Simulation summary

crystal  space group  system  method  remark  result
orthorhombic MgZr3  Pmmn, No. 59  -  HSE12s  -  density of states within about 0.2 eV of the Fermi level 0.750 states/eV per atom
trigonal Zr3SSe5  P31m, No. 157  sheet, 2 layers  r2SCAN+rVV10  -  electron affinity 5.24 eV
D019 Ti3In  P63/mmc  -  LDA  -  density of states within about 0.2 eV of the Fermi level 0.987 states/eV per atom
L12 MnPd3  Pm-3m  (111) surface, 11.1 Å film  HISS  doubtful: it includes the strain energy of another functional's geometry  surface energy 1.23 J/m²